Calculated properties

Formula & System & Method & Remark & Result \\
\hline
InGaZnO4 (amorphous, low density, 5.53 g/cm³) & O atom (bonded to 2 In and 1 Zn; 3.30 Å from the defect) at interstitial H (charge +1; as a hydroxyl; nearest metals Ga at 2.5 Å, In at 2.7 Å, In at 2.7 Å, In at 2.8 Å and Zn at 3.1 Å) & HSE06 on r2SCAN geometries & such values missed their lab check; a learned potential made the glass & ¹⁷O quadrupolar coupling constant C_Q 5.79 MHz \\
a-InGaZnO (In:Ga:Zn = 4:2:3) & O atom (neighbours In at 2.11 Å (which has 5 O), In at 2.14 Å (6 O), In at 2.18 Å (5 O); 2.56 Å from the defect) at an O vacancy (charge +2; the missing O was bonded to 1 In, 2 Ga and 1 Zn; nearest metals In at 2.2 Å, Ga at 2.2 Å, Ga at 2.4 Å, Zn at 3.1 Å and Ga at 3.2 Å) & HSE06 on r2SCAN geometries & such values missed their lab check; a learned potential made the glass; the structure isn't a minimum in HSE06 & ¹⁷O quadrupolar coupling constant C_Q 5.07 MHz; η_Q 0.47 \\